{"formula": "ordered W₀.₅Mo₁.₅Nb", "sg": "Cmmm", "xc": "PET-OMat-S (machine-learned potential)", "remark": "without LO-TO splitting", "top optical phonon [cm-1]": 241}
{"formula": "PbSe", "sg": "P4/nmm", "xc": "DFT (LDA)", "remark": "without LO-TO splitting", "top optical phonon [cm-1]": 105}
{"formula": "TiHf₂Se₆", "sg": "C2/m", "xc": "r2SCAN+rVV10", "remark": "without LO-TO splitting", "top optical phonon [cm-1]": 267}
{"formula": "MgCdHg2Se4", "sg": "I-42m", "case": "+0.8% uniaxial strain along [100]", "xc": "DFT-r2SCAN", "remark": "without LO-TO splitting", "top optical phonon [cm-1]": 274}
{"formula": "NiCu2Al3", "sg": "Cmmm", "xc": "MACE-MPA-0 (machine-learned potential)", "remark": "without LO-TO splitting", "top optical phonon [cm-1]": 311}
{"formula": "VHfF₆", "sg": "Fm-3m", "case": "at the lattice parameters of HfNbF₆", "xc": "MACE-MPA-0 (machine-learned potential)", "remark": "without LO-TO splitting", "top optical phonon [cm-1]": 571}
{"formula": "Al₃In₃P₂Sb₄", "sg": "P3m1", "case": "under an applied pressure of 1.5 GPa", "xc": "DFT-PBEsol", "remark": "without LO-TO splitting", "top optical phonon [cm-1]": 423}
{"formula": "Cs3TaS4", "sg": "I-43m", "xc": "DFT-PBEsol", "remark": "without LO-TO splitting", "top optical phonon [cm-1]": 420}
{"formula": "Al₂MgSe₄", "sg": "I-42m", "xc": "DFT (LDA)", "remark": "without LO-TO splitting", "top optical phonon [cm-1]": 417}
{"formula": "GeAs2Te4", "sg": "R-3m", "case": "-3.6% uniaxial strain along [1-100], other dimensions held", "xc": "DFT (LDA)", "remark": "without LO-TO splitting", "top optical phonon [cm-1]": 205}
{"formula": "SnSr₂O₃Se", "sg": "Ama2", "xc": "DFT-PBEsol", "remark": "without LO-TO splitting", "top optical phonon [cm-1]": 633}
{"formula": "SnMgPb₂Te₄", "sg": "P2/m", "xc": "PET-OMAD-S (machine-learned potential)", "remark": "without LO-TO splitting", "top optical phonon [cm-1]": 166}